## RbCaVI2Cl4 (C2), no spin
B3LYP results
remark: doubtful: it includes the strain energy of another functional's geometry
relative energy vs. FM start: 1803 meV per V atom

## C15 EuRh2, -2.4% (001) biaxial strain
PBEsol+SOC results
total magnetic moment per atom: 2.09 Bohr magnetons per atom